Calculated properties

compound, case, theory, remark, most stable defect charge state with the Fermi energy at the amorphous InGaZnO4 valence-band edge [e], stable charge state at the CBM of amorphous InGaZnO4 [e]
vacant O site near the boundary between non-crystalline SiO2 and non-crystalline InGaZnO4 (model 2), "interface 2, depth 0.5 Å into a-SiO2, CN(Si) = 1, CN(Zn) = 2", TASK, one site in one model; shallow levels aren't counted; includes a wider rearrangement of the stack, 2, 0.00
Ga vacancy near the interface of amorphous Al2O3 on amorphous InGaZnO4, "a-InGaZnO4 side of interface 1, d = 0.4 Å", TASK, one site in one model; shallow levels aren't counted; includes a wider rearrangement of the stack, 1, -3